Calculated properties

Q: What does B3LYP-D4/C-PCM with 12 explicit outer waters give for aqueous [Ga(C3H5O3)(H2O)4]²⁺ (octahedral, singlet, ligand bound by 1 alcohol OH and 1 carboxyl O, protonated at coordinated alcohol O; ligand, in any protonation state: L-lactate)?
A: The mean bond length from Ga to the ligand's carboxyl O is 1.971 Å, the mean bond length from Ga to the ligand's alcohol OH is 2.003 Å, the mean bond length from Ga to water is 2.001 Å, the number of hydrogen bonds donated to the outer waters is 9 and the number of hydrogen bonds accepted from the outer waters is 4.

Task: estimate the B3LYP-D4/C-PCM with 12 explicit outer waters result for the [Ga(C3H7NO2)(OH)(H2O)4]²⁺ complex in water (octahedral, singlet, ligand bound by 1 carboxyl O, protonated at amine N; ligand, in any protonation state: β-alaninate).
Answer: mean bond length from Ga to the ligand's carboxyl O 2.027 Å, mean bond length from Ga to hydroxide 1.908 Å, mean bond length from Ga to water 2.031 Å, number of hydrogen bonds donated to the outer waters 10 and number of hydrogen bonds accepted from the outer waters 4